Computed values

ordered LiBiSe1.5S0.5 (space group Imm2) | DFT (PBEsol) | theoretical smallest direct gap 0.672 eV